Formula, Case, Functional, Interatomic distance between the newly bonded N and H atoms in the product [Å]
(10-10)-oriented β-Si3N4 covered by NH2 and NH species at respective areal densities of 4.5 and 4.5 per nm², "etch step (*N)SiF3 + HF(g) + HF(g) → *NH + HF(g) + SiF4(g) (HF breaking the last Si-N back bond, with a second HF as the proton's relay; once the site has reacted with 2 HF; the site also has a dative bond to *NH2), computational cell spanning 1.32 nm² in the surface plane", r²SCAN+rVV10, 1.01